Simulation summary

compound	case	theory	remark	result
gas-phase electron-impact dissociative ionization S(O)H$_{2}$ + e⁻ → O⁺ + H$_{2}$S + 2e⁻	-	ωB97M-V//ωB97X-D3(BJ)	not checked against measurements; unsure, as CCSD(T) disagrees	0 K thermochemical threshold energy 16.53 eV
reduced-density amorphous InGaZnO$_{4}$ (ρ = 5.24 g cm⁻³)	O atom (bonded to 1 In and 2 Zn; 2.68 Å from the defect) at an O vacancy holding two H (charge 0; as two H on metals; the missing O was bonded to 1 In, 1 Ga and 1 Zn; nearest metals Ga at 1.7 Å, Zn at 1.8 Å, In at 2.7 Å, Zn at 2.8 Å and In at 3.5 Å)	HSE06 on r²SCAN geometries	such values missed their lab check; a learned potential made the glass	¹⁷O quadrupole coupling C_Q (eQV_zz/h) 5.07 MHz
TiO$_{2}$ (rutile)	(101) layer biaxially strained by -1%, P21/c space group	PBEsol	not checked against measurements	strain energy relative to the unstrained cell 7.1 meV per formula unit; mean in-plane stress (positive for tension) -3.8 GPa
a-HfO$_{2}$ slab with 6.7 surface OH per nm²	inhibitor layer of HCOOH (bound by HCOOH + OH* → CHO2* + H2O), 1.19 nm² of surface per supercell	r²SCAN+rVV10	this method missed its lab check on layers' densities and losses; one patch of a glass that a learned potential made	number of molecules per unit area at saturation (until sites run out or further molecules gain over 1.0 eV less than the first) 6.7 molecules per nm²